Compound; Symmetry; System; Theory; Remark; Result
reaction SiOF(OH)(g) + e⁻ → SiO(OH)⁺(g) + F⁻(g) + e⁻; -; -; CCSD(T)//ωB97X-D3(BJ); not checked against measurements; thermochemical reaction threshold ΔE(0 K) 12.10 eV
the gas-phase ion-pair formation e⁻ + BMe2(StBu) → BMe2⁺ + StBu⁻ + e⁻; -; -; B2GP-PLYP-D3(BJ)//ωB97X-D3(BJ); not checked against measurements; thermochemical reaction threshold ΔE(0 K) 8.47 eV
an isolated pair of neutral Sr and Cd atoms; -; lowest electronic state found, spin-unrestricted; scalar-relativistic r2SCAN; spin-contaminated, so the true ground state's may differ; number of unpaired electrons (nα − nβ) at r = 0.4 Å 0.00
amorphous InGaZnO_x (In/Ga/Zn molar ratio 3/1/2); -; "Zn atom (bonded to 4 O; 3.55 Å from the defect) at an O vacancy (charge 0; the missing O was bonded to 3 In and 1 Zn; nearest metals Zn at 1.5 Å, In at 2.0 Å, In at 2.4 Å, In at 2.7 Å and In at 3.4 Å)"; HSE06 on r2SCAN geometries; "such values missed their lab check; a learned potential made the glass; includes a lasting rearrangement of the glass"; QCC C_Q for Zn-67 -31.4 MHz
gaseous LuBr; -; name: lutetium monobromide; ωB97M-V without VV10//ωB97X-D3(BJ); -; electric dipole moment 2.81 D
MgO; Fm-3m; in shear on (001) along [110], other stresses relaxed; DFT (r2SCAN); on a k-mesh that may miss the band edges; "calculated energy gap Eg at a shearing strain of 0% 5.73 eV; calculated energy gap Eg at a shearing strain of 1.4% 5.67 eV; calculated energy gap Eg at a shearing strain of 3.5% 5.58 eV; calculated energy gap Eg at a shearing strain of 7% 5.39 eV; calculated energy gap Eg at a shearing strain of 10.5% 5.17 eV; calculated energy gap Eg at a shearing strain of 14% 4.94 eV"
beta-silicon nitride; -; Ge_Si center, charge q = 0, n_def = 1×10²⁰ cm⁻³; HSE06 (partly with r2SCAN force constants) + T-matrix and Boltzmann transport; "the same calculation in r2SCAN missed its lab check; this method makes the pure crystal's conductivity far too high"; "average rate of phonon scattering by defects at 2 THz 0.48 ns⁻¹; average rate of phonon scattering by defects at 3 THz 5.4 ns⁻¹; average rate of phonon scattering by defects at 4 THz 18 ns⁻¹; average rate of phonon scattering by defects at 6 THz 150 ns⁻¹; average rate of phonon scattering by defects at 8 THz 100 ns⁻¹; average rate of phonon scattering by defects at 12 THz 89 ns⁻¹"
clean (111) surface of copper; -; "H2 adsorbed on a full inhibitor layer of iodoethane (bound by EtI → C2H5* + I*; 2.7 per nm²), lateral cell area: 1.48 nm²"; r2SCAN+rVV10; -; "shortest H–H distance between the molecule and the surface 2.66 Å; Bader charge of the adsorbate 0.00 e"